With PBE, we obtain for the fcc titanium(001) surface (8.2 Å thick film) a surface energy of 1.6 J/m². As measured, Ti (phase not stated) has a mean surface energy of 1.7 J/m² (high temperature, printed temperature unit doubtful).